formula & symmetry & theory & result & measured \\
\hline
HfBeB & Pmmm & r²SCAN & density 9.73 g/cm³; cohesive energy 6.07 eV/atom; states at Fermi level 0.371 per eV per atom & - \\
potassium hydride (KH) & Fm3̄m & rev-vdW-DF2 & density 1.49 g/cm³; energy above competing phases -88 meV/atom & density 1470 kg/m³ (298 K) \\